DFT results

| crystal | symmetry | system | method | remark | result |
|---|---|---|---|---|---|
| Ni2Si | Pnma | C on Si's site | DFT (r2SCAN) | not checked against measurements | formation energy relative to the most stable C site in the extreme Ni-rich limit, where a native defect has zero formation energy 0.00 eV; formation energy relative to the most stable C site in the extreme Si-rich limit, where a native defect has zero formation energy 1.54 eV; relative formation energy of C (most stable site = 0) at chemical potentials midway between the two limits 0.16 eV |
| Ni2Al3 | P-3m1 | interstitial C | RPBE | not checked against measurements | formation energy relative to the most stable C site in the extreme Ni-rich limit, where a native defect has zero formation energy 0.00 eV; formation energy relative to the most stable C site in the extreme Al-rich limit, where a native defect has zero formation energy 0.57 eV; relative formation energy of C (most stable site = 0) at chemical potentials midway between the two limits 0.13 eV |